Calculated properties

Crystal  Space group  Theory  Bulk modulus K [GPa]
ordered Ga$_{0.5}$Al$_{0.5}$As  P4/mmm, no. 123  GGA-PBEsol  86
Ga4PAs3  Amm2  GGA-PBEsol  73